Formula & Case & Theory & Remark & Total energy referenced to the bulk rutile structure (space group P42/mnm) [meV per cation] & Energy of the parent bulk crystal relative to bulk rutile (P42/mnm) [meV per cation] \\
\hline
a free-standing (101) film of 2 cation layers cut from anatase (I41/amd) TiO2 & bare & r2SCAN+rVV10 & not checked against measurements; these methods wrongly put other TiO2 phases below rutile & 462.1 & -4.3 \\